Computed values

GaZn3Cu12 (P4/mmm, tetragonal); r²SCAN; mean Bader basin volume (Cu): 12.0 Å³; mean Bader basin volume (Zn): 11.7 Å³; mean Bader basin volume (Ga): 12.7 Å³
Pd13Ge2 (P-1); r²SCAN; mean Bader basin volume (Pd): 15.4 Å³; mean Bader basin volume (Ge): 12.0 Å³